Simulation summary

tantalum niobium tungsten carbide Ta2Nb2WC5 (space group R-3m), +2% equibiaxial strain in (0001) / PBEsol / strain energy per atom 15.22 meV per atom / mean biaxial stress (tension positive) 11.66 GPa
Sc2Ge2Te5 (space group P-3m1), pressurized to 2 GPa / rev-vdW-DF2 / me* 0.46 m₀